Computed values

Within r2SCAN-D4/SMD//B3LYP-D4, the aqueous SiF$_{3}$-OSi(OH)$_{3}$ + H$_{3}$PO$_{4}$ reaction (Si–O cleavage, SiO$_{2}$ cluster model) (no further explicit waters, etchant at 1 mol/L, associative path) (remark: this method missed its lab check) is found to have an effective activation Gibbs energy at 25 °C (maximum rise above the lowest preceding minimum, reactants included) of 54.9 kJ mol⁻¹ and a log10 k (Eyring, per bond, k in s⁻¹, 25 °C, 1 M etchant) of 3.2. Within ωB97M-V/C-PCM//B3LYP-D4, the aqueous reaction of H$_{3}$PO$_{4}$ plus H$_{3}$O⁺ with BF$_{2}$-OSi(OH)$_{3}$ (a cluster representing borosilicate glass) that breaks the B-O bond (3 further explicit waters, etchant at 1 mol/L, its parts already together, associative path) (remark: this method missed its lab check) is found to have an effective activation Gibbs energy at 25 °C (maximum rise above the lowest preceding minimum, reactants included) of 47.4 kJ mol⁻¹ and a common logarithm of the transition-state theory (TST) rate per bond per second with 1 molar pre-associated etchant at 25 °C of 4.5. Within ωB97M-V/C-PCM//B3LYP-D4, the aqueous oxidation of the Si-Si bond of SiF3-SiH2CH3 (a cluster model of carbon-doped silicon) by H2O2 (3 further explicit waters, etchant at 1 mol/L, multistep oxidation) (remark: this method missed its lab check) is found to have an effective activation Gibbs energy at 25 °C (maximum rise above the lowest preceding minimum, reactants included) of 83.1 kJ mol⁻¹ and a log10 k (Eyring, per bond, k in s⁻¹, 25 °C, 1 M etchant) of -1.8. Within ωB97M-V/SMD//B3LYP-D4, Si-Si bond oxidation by CH3CO3H with HF in aqueous solution, SiF$_{3}$-SiH$_{3}$ cluster model of silicon (3 further explicit waters, etchant at 1 mol/L, its parts already together, multistep oxidation) (remark: this method missed its lab check) is found to have an effective activation Gibbs energy at 25 °C (maximum rise above the lowest preceding minimum, reactants included) of 50.8 kJ mol⁻¹ and a common logarithm of the transition-state theory (TST) rate per bond per second with 1 molar pre-associated etchant at 25 °C of 3.9.